DFT results

With DFT-HSE06, we obtain for BeB2C2 (Pmmn) a calculated least direct gap of 1.68 eV.

Calculations on Bi2SbSe5 (C2/m) with r²SCAN+rVV10 yield a calculated least direct gap of 0.59 eV.

Calculations on SrGa2GeN4 (P21) with DFT-r2SCAN yield a calculated least direct gap of 2.20 eV.

With DFT-HSE06, we obtain for TcTe2O6 (I4cm) a calculated least direct gap of 2.64 eV.

With r²SCAN+rVV10, we obtain for Zr(CO3)2 (zirconium(IV) carbonate) (Fdd2) a calculated least direct gap of 4.42 eV.

Calculations on MgB4 (magnesium tetraboride) (Pnma) with DFT-HSE06 yield a calculated least direct gap of 1.09 eV.

Calculations on Cs2ZnSn (P3121) with DFT-HSE06 yield a calculated least direct gap of 1.06 eV and a calculated band gap with spin-orbit coupling of 0.85 eV.

Calculations on galena (lead(II) sulfide) (Fm-3m) with DFT-HSE06 yield a calculated least direct gap of 0.80 eV. When it is measured, the smallest direct gap is 0.41 eV (rocksalt, 300 K, direct).